Calculated properties

AM05 run on SrIn2O4 (space group Fd-3m), O-site N, 1 in 16 finished: net spin moment of the cell = 0.999 μB, largest spin moment on one atom = 0.523 μB
MVS run on α-MoO3, Mo-site Au, 25% Au finished: net spin moment of the cell = 1.054 μB, largest spin moment on one atom = 0.673 μB
PBEsol+D3 run on Ga3Al3PAs5 (space group Pm), neutral missing Ga atom (next to 3 As and 1 P), 24-atom cell (remark: doubtful) finished: net spin moment of the cell = 0.076 μB, largest spin moment on one atom = 0.041 μB
GGA-PBEsol run on GaAlP2 (space group P3m1), neutral missing P atom (site 7 of 8), 48-atom cell (remark: doubtful: the moment doesn't fit the electron count, so bands are partly filled on this k-mesh) finished: net spin moment of the cell = 0.875 μB, largest spin moment on one atom = 0.058 μB